We ran RPBE on In at the (11-21)[1-100] symmetric tilt grain boundary in hcp Ru (one solute atom per 0.84 nm²) (remark: only its sign in r2SCAN was checked against measurements) and found that its change in Griffith work of interfacial separation per solute atom (Rice-Wang, negative if embrittling), solute at the energetically preferred site on either fracture surface is -2.38 eV.

When SiH3(NiPr2) adsorbed on bare Cu2O(111) (coverage 0.81 per nm², intact) is calculated with r2SCAN+rVV10 (remark: at best metastable, as a reacted form is lower in r2SCAN+rVV10), the shortest adsorbate–surface Si–Cu distance is 2.56 Å, the shortest adsorbate–surface H–Cu distance is 1.54 Å, the largest Δd(Si-H) on adsorption is 0.114 Å and the largest Δd(Si-N) on adsorption is -0.019 Å.